Simulation summary

When an O atom (bonded to 1 In, 1 Ga and 1 Zn; 2.88 Å from the defect) at interstitial H (charge +1; as a hydroxyl; nearest metals Ga at 2.5 Å, In at 2.7 Å, Zn at 2.8 Å, Ga at 3.1 Å and In at 3.1 Å) in amorphous In-Ga-Zn oxide (In:Ga:Zn = 3:2:1) is calculated with LAK on r²SCAN geometries (remark: such values missed their lab check; a learned potential made the glass; includes a lasting rearrangement of the glass), the quadrupole coupling C_Q of ¹⁷O is 4.25 MHz.
When an O atom (bonded to 4 In at 2.09 to 2.52 Å) in amorphous In-Ga oxide (In:Ga = 2:1) (defect-free, quenched sample 3) is calculated with r2SCAN (remark: such values missed their lab check; a learned potential made the glass), the quadrupole coupling C_Q of ¹⁷O is 3.35 MHz and the field-gradient asymmetry η is 0.31.
We ran HSE06 on r²SCAN geometries on an O atom (bonded to 2 In and 1 Zn; 3.44 Å from the defect) at an O vacancy (charge +2; the missing O was bonded to 1 Ga and 3 Zn; nearest metals Zn at 2.2 Å, Ga at 2.2 Å, Zn at 2.2 Å, Zn at 2.6 Å and Ga at 3.2 Å) in amorphous In-Ga-Zn oxide (In:Ga:Zn = 2:1:3) (remark: such values missed their lab check; a learned potential made the glass; includes a lasting rearrangement of the glass) and found that its quadrupole coupling C_Q of ¹⁷O is 5.18 MHz.
We ran HSE06 on r²SCAN geometries on an O atom (bonded to 2 Ga and 2 Zn at 1.87 to 2.14 Å) in amorphous Ga-Zn mixed oxide with a molar Ga-to-Zn ratio of 2:1 (defect-free, quenched sample 7) (remark: such values missed their lab check; a learned potential made the glass) and found that its quadrupole coupling C_Q of ¹⁷O is 2.68 MHz.
When an O atom (bonded to 3 Ga; 3.08 Å from the defect) at an O vacancy with one H 3.9 Å away (charge -1; as H on metal; the missing O was bonded to 2 Ga and 2 Zn; the metals nearest to the vacant site are Ga at 1.4 Å, Ga at 1.7 Å, Ga at 2.1 Å, Ga at 3.0 Å and Ga at 3.6 Å) in amorphous Ga-Zn mixed oxide with a molar Ga-to-Zn ratio of 5:1 is calculated with LAK on r²SCAN geometries (remark: such values missed their lab check; a learned potential made the glass; metals trap two of the electrons), the quadrupole coupling C_Q of ¹⁷O is 5.02 MHz.